Task: estimate the GGA-PBEsol result for B₃Al₂N₃P₂ [R3m].
Answer: formation energy -0.44 eV/atom

Q: What does r²SCAN+rVV10 give for Al₂S₃ [R3̄c] (at 4 gigapascals)?
A: The volume is 16.5 Å³/atom.

Task: estimate the BEEF-vdW result for Al₃In₄As₂Sb₅ [R3m] (remark: without LO-TO splitting).
Answer: highest zone-center phonon frequency 333 cm-1

Task: estimate the r²SCAN result for Ba₄PoTe₃ [Pm3̄m] ((001) in-plane biaxial strain of +1.6%).
Answer: density 5.153 g/cm³, mean distance to the nearest neighbour 3.534 Å, shortest distance from Ba to its first shell of neighbours 3.534 Å, longest distance from Ba to its first shell of neighbours 3.606 Å and strain normal to the (001) plane -0.412 %